First-principles data

According to hybrid DFT (HSE06), TiInSi (Cmcm) has a computed band gap E_g of 0.00 eV.
According to rev-vdW-DF2, W2IrAg (Pmmm) has a computed band gap E_g of 0.00 eV.
At the hybrid DFT (HSE06) level, Ca3Tl3SeS2Cl3 (Cm) (-1% [100] uniaxial strain) shows a computed band gap E_g of 3.22 eV.
At the hybrid DFT (HSE06) level, HfTiTe6 (Pm) shows a computed band gap E_g of 0.00 eV.
According to DFT (PBEsol), Mn2CoAl (F-43m) (+1.5% biaxial strain parallel to (110)) (remark: doubtful) has a computed band gap E_g of 0.00 eV.
According to GFN1-xTB (tight binding), SiC (P42/mnm) (-3% uniaxial strain along [100]) has a computed band gap E_g of 2.96 eV. Experiment gives unstrained SiC (phase not stated) a band gap of 3.0 eV (indirect).
According to HSE06+D3, bismuth oxyfluoride (P3m1) has a computed band gap E_g of 2.83 eV. Experiment gives BiOF (P4/nmm) a band gap of 3.4 eV.
At the HISS level, CoPtAl2 (Pmc21) shows a computed band gap E_g of 0.00 eV.
According to HLE17, In2Ti2O7 (C2/m) has a computed band gap E_g of 3.46 eV.
According to hybrid DFT (HSE06), K2SrOsO6 (Fm-3m) has a computed band gap E_g of 2.14 eV.
According to HSE12s, HfZrAg2Cu2Al2 (P-4m2) has a computed band gap E_g of 0.00 eV.
According to hybrid DFT (HSE06), Cu3VS3Te (R3m) has a computed band gap E_g of 1.69 eV.